Computed values

Formula, Symmetry, Method, Result
Ba6HgTe3I2, C2/m, r2SCAN+rVV10, "electrons per atom (filled shells, Ba 5p) 6.0; band centre from the Fermi level (filled shells, Ba 5p) -14.85 eV; electrons per atom (filled shells, Hg 5d) 10; band centre from the Fermi level (filled shells, Hg 5d) -7.62 eV; electrons per atom (filled shells, Te 5s) 1.9; band centre from the Fermi level (filled shells, Te 5s) -11.63 eV"
Bi2PdO5, Pnma, r2SCAN meta-GGA, "electrons per atom (filled shells, O 2p) 4.9; band centre from the valence band top (filled shells, O 2p) -3.00 eV"
Y₂CoCu₃Ga₄, "P-4m2, No. 115", r2SCAN meta-GGA, "electrons per atom (filled shells, Ga 4s) 1.2; band centre from the Fermi level (filled shells, Ga 4s) -6.70 eV; electrons per atom (filled shells, Ga 4p) 2.6; band centre from the Fermi level (filled shells, Ga 4p) -2.81 eV"
InGa2Sn, Cmcm, r2SCAN meta-GGA, "electrons per atom (filled shells, Ga 4p) 1.9; band centre from the Fermi level (filled shells, Ga 4p) -3.93 eV; electrons per atom (filled shells, Sn 5s) 1.4; band centre from the Fermi level (filled shells, Sn 5s) -6.84 eV; electrons per atom (filled shells, Sn 5p) 2.4; band centre from the Fermi level (filled shells, Sn 5p) -3.35 eV"
SrGe₂O₅, "C2/c, No. 15", r2SCAN meta-GGA, "electrons per atom (filled shells, Ge 4s) 0.6; band centre from the valence band top (filled shells, Ge 4s) -7.63 eV; electrons per atom (filled shells, Ge 4p) 1.0; band centre from the valence band top (filled shells, Ge 4p) -4.43 eV; electrons per atom (filled shells, O 2p) 5.1; band centre from the valence band top (filled shells, O 2p) -2.36 eV"
PdSn4As2, C2/m, r2SCAN+rVV10, "electrons per atom (filled shells, Pd 4d) 9.3; band centre from the Fermi level (filled shells, Pd 4d) -3.68 eV; electrons per atom (filled shells, Sn 5s) 1.5; band centre from the Fermi level (filled shells, Sn 5s) -7.07 eV; electrons per atom (filled shells, Sn 5p) 2.3; band centre from the Fermi level (filled shells, Sn 5p) -3.50 eV"
InNb₆Te₈, "P-6, No. 174", r2SCAN meta-GGA, "electrons per atom (filled shells, In 5s) 1.8; band centre from the Fermi level (filled shells, In 5s) -4.58 eV; electrons per atom (filled shells, In 5p) 1.3; electrons per atom (filled shells, Nb 4d) 4.4; band centre from the Fermi level (filled shells, Nb 4d) -2.29 eV; electrons per atom (filled shells, Te 5s) 1.7"
PdP₂O₆, "C2/c, No. 15", r2SCAN meta-GGA, "electrons per atom (filled shells, Pd 4d) 8.5; band centre from the valence band top (filled shells, Pd 4d) -1.15 eV; electrons per atom (filled shells, P 3p) 1.1; band centre from the valence band top (filled shells, P 3p) -6.80 eV; electrons per atom (filled shells, O 2p) 4.8; band centre from the valence band top (filled shells, O 2p) -4.40 eV"